Hf4SnC2Se (space group No. 187), S incorporated on the Se sublattice, 1-in-4 replacement; HSE06; D(E) averaged from about 0.4 eV below to about 0.4 eV above E_F 0.251 states/eV per atom
MgCd2SSe2 (space group P3m1), (11-20) surface, 7.8 Å film; HISS+SOC; calculated E_g 2.74 eV
Au3Ag (space group No. 187), (11-20) slab, slab thickness = 7.1 Å; LDA (remark: doubtful: it includes the strain energy of another functional's geometry); specific surface energy 1.66 J m⁻²
Pd3SbO8 (space group No. 166), neutral Sb-on-Pd antisite, 24-atom supercell; HSE06; D(E) averaged from about 0.4 eV below to about 0.4 eV above E_F 0.283 states/eV per atom
Ge5Si2C (space group No. 6), Al incorporated on the Ge sublattice (site 4 of 5), 10% Al-doped; N12; D(E) averaged from about 0.4 eV below to about 0.4 eV above E_F 0.186 states/eV per atom
Ti3Ir2NiGa3 (space group No. 189); r2SCAN-L; calculated E_g 0.00 eV
BaNiCu2 (space group R3m), (11-20) surface, 8.3 Å film; PBEsol; D(E) averaged from about 0.2 eV below to about 0.2 eV above E_F 0.537 states/eV per atom
BaSi2 (space group No. 12), (0 1 0) slab, slab thickness = 8.3 Å; MS1 (remark: doubtful: so small a gap may close between the k-points); calculated E_g 0.07 eV [experimental value: bulk BaSi2 (orthorhombic, BaSi2 type, Pnma): band gap 1.3 eV (300 K, indirect; one of two listed values)]
Mg5HfAg4 (space group No. 123); r²SCAN; V/N 18.7 Å³ per atom
Zr6FeSi2 (space group No. 157); HSE06; D(E) averaged from about 0.4 eV below to about 0.4 eV above E_F 0.850 states/eV per atom
Zn4SbPN6 (space group No. 8); B3LYP; calculated E_g 2.90 eV
RuPtNi2Al2 (space group No. 99), (1 1 0) slab, slab thickness = 5.9 Å; r²SCAN; specific surface energy 2.02 J m⁻²
In7GaSe7S (space group No. 6), neutral In monovacancy (site 6 of 7), 32-atom supercell; r²SCAN; calculated widest band gap in the vicinity of the Fermi level 0.994 eV; calculated energy separation between the highest filled and lowest empty states 0.000 eV
Gd2CoAl4Ge2 (space group No. 139), (1 0 0) slab, slab thickness = 4.1 Å; r²SCAN; D(E) averaged from about 0.2 eV below to about 0.2 eV above E_F 0.570 states/eV per atom; near-E_F spin polarization -11.64 %; highest spin magnetic moment among all atomic sites 6.949 Bohr magnetons
PdCuSn (space group No. 139); SCAN; D(E) averaged from about 0.4 eV below to about 0.4 eV above E_F 0.355 states/eV per atom
Ta2VRu5 (space group Pbam), (100) surface, 13.3 Å film; r²SCAN; vacuum work function 4.06 eV
CsAcS2 (space group No. 166), (11-20) slab, slab thickness = 11.1 Å; HSE06; ionization energy 4.48 eV
LuCuIn (space group No. 157), Ca incorporated on the Lu sublattice, 1-in-9 replacement; r²SCAN; energy of substitution 0.49 eV
HfSi4Ge2C7 (space group No. 8); r²SCAN; calculated E_g 1.47 eV
Cs2SiH6 (space group No. 164); LDA; reciprocal of the direction-averaged inverse hole effective mass 1.171 m0
InAl3As3Sb (space group P3m1), (11-20) surface, 4.2 Å film; r²SCAN; calculated E_g 2.09 eV
NpOS (space group No. 129), neutral Np monovacancy, 24-atom supercell; PBEsol+SOC; total magnetization of the cell 14.88 Bohr magnetons; highest spin magnetic moment among all atomic sites 2.392 Bohr magnetons; maximum magnitude of the site-projected orbital moment 2.428 Bohr magnetons
In2Ga3P4Sb (space group No. 8); optB88-vdW; calculated energy separation between the highest filled and lowest empty states 0.000 eV
La4PdAg3 (space group No. 25), neutral Ag monovacancy (site 3 of 3), 32-atom supercell; r²SCAN; D(E) averaged from about 0.4 eV below to about 0.4 eV above E_F 0.986 states/eV per atom
CuZn2Al (space group I4/mmm); PET-OMAD-S (machine-learned potential); bulk modulus K 114 GPa
CdHgZn3Te5 (space group No. 160); r²SCAN; V/N 31.2 Å³ per atom
BiF3 (space group Cmcm), (001) surface, 10.9 Å film; PBEsol; electron affinity χ 3.72 eV
Zn8Se4TeS3 (space group No. 160); SevenNet-0+D3(BJ) (machine-learned potential); θ_D from elastic constants 243.3 K
BaSi2TeO8 (space group C2/m), Bi substituting for Si, 1 in 6; r²SCAN; calculated widest band gap in the vicinity of the Fermi level 1.480 eV; calculated energy separation between the highest filled and lowest empty states 1.480 eV
MnFe6Al5 (space group No. 65); SevenNet-l3i5 (machine-learned potential) (remark: without LO-TO splitting); highest-frequency Γ mode without LO–TO splitting 388 cm^-1
AsP (space group C2/m), sheet, 3 layers; mBEEF; ionization energy 5.25 eV
Cu2SnTe3 (space group No. 8), Cd incorporated on the Cu sublattice, 1-in-10 replacement; PBEsol; D(E) averaged from about 0.4 eV below to about 0.4 eV above E_F 0.333 states/eV per atom